DFT results

[PBEsol] AlIn₂NSb₂ in P3m1, at 6 GPa: cell volume per atom = 23 Å³/atom
[HISS] Y3NO3 in R-3m: calculated bandgap energy = 3.9 eV
[HSE06+D3(BJ)] In₃TlH₄Se₄ in P1, on the lattice of TlIn3H4S4: calculated bandgap energy = 2.5 eV
[r2SCAN-L] intermetallic Ni₂AgGa in I4/mmm: E_form = -0.1 eV atom⁻¹